First-principles data

We ran DFT (PBEsol) on orthorhombic AuIrPtZr (Pmmm, No. 47) and found that its density of states within about 0.2 eV of the Fermi level is 0.121 states/eV per atom, its shear modulus (Hill average) is 110.3 GPa, its Young's modulus (Hill average) is 286.7 GPa, its Poisson's ratio (Hill average) is 0.300, its longitudinal speed of sound in a polycrystal is 4.720 km/s and its transverse speed of sound in a polycrystal is 2.522 km/s. When Mg3GeN (Pm-3m) is calculated with LDA (VWN), the density of states within about 0.2 eV of the Fermi level is 0.560 states/eV per atom.